Simulation summary

| crystal | symmetry | functional | remark | conduction-band effective mass [m_0] |
|---|---|---|---|---|
| Na2CaPbCl6 | R3 | DFT-LDA | - | 1.47 |
| AlIn$_{4}$P$_{4}$As | Imm2, #44 | r²SCAN+D3(BJ) | - | 0.10 |
| MgGeN$_{2}$ | R3m, #160 | r²SCAN+D3(BJ) | - | 0.16 |
| Ag2GeMoN4 | I-4 | r2SCAN meta-GGA | - | 0.68 |
| InRbAsH | P3m1, #156 | DFT (PBEsol) | - | 0.08 |
| NbCa$_{3}$N$_{3}$ | Cmcm, #63 | r2SCAN meta-GGA | doubtful | 0.79 |
| Ag2InGaTe4 | I-42m | TASK | - | 0.08 |
| Li$_{2}$KSb | Pmmn, #59 | HSE06 hybrid DFT | - | 0.27 |
| ScCsSeTe | R3m, #160 | DFT (PBEsol) | - | 0.49 |
| ZrIn$_{2}$N$_{2}$ | R$\bar{3}$m, #166 | DFT-LDA | doubtful: the gap is so narrow that the bands may be inverted | 3.35 |
| Al$_{8}$P$_{7}$As | P3m1, #156 | DFT-LDA | - | 0.33 |
| Al$_{6}$Mn$_{3}$VNb$_{2}$ | Imm2, #44 | r2SCAN meta-GGA | doubtful | 0.62 |
| AlBiCl6 | P312 | r²SCAN+D3(BJ) | - | 1.40 |
| SrAl2Ga2S7 | P-1 | DFT (PBEsol) | - | 0.35 |
| Ca$_{2}$SrSe$_{3}$ | P$\bar{3}$m1, #164 | optB88-vdW | - | 0.38 |
| GaRbF$_{4}$ | P4/mmm, #123 | r2SCAN meta-GGA | - | 0.52 |
| GaAl2As2Sb | I-4m2 | DFT (PBEsol) | - | 0.07 |
| Cd$_{6}$S$_{4}$TeSe | Cm, #8 | r²SCAN-L | - | 0.13 |
| SbAsO$_{4}$ | I4$_{1}$md, #109 | BLYP+U | - | 0.70 |
| PtSnZrS$_{6}$ | P3m1, #156 | DFT-LDA | - | 0.52 |
| AuPS$_{2}$ | Pm, #6 | rev-vdW-DF2 | - | 0.35 |
| Cd2SnGeBr8 | P-1 | vdW-DF2 | - | 0.52 |
| RbAgSe | P4/nmm | r2SCAN meta-GGA | - | 0.18 |
| BiSc$_{3}$SeTe$_{5}$ | Cm, #8 | rVV10 | doubtful | 0.67 |